Simulation summary

NbVO5 (Cm), +2.4% biaxial strain in the (010) plane by DFT (PBEsol) -> strain normal to the (010) plane -1.610 %
GeSi2O6 (C2), +1% biaxial strain in the (010) plane by DFT (PBE) -> strain normal to the (010) plane -0.328 %
CuBiSe2 (Pmmn), +2.4% biaxial strain in the (010) plane by PBE+D3(BJ) (remark: doubtful) -> strain normal to the (010) plane -2.653 %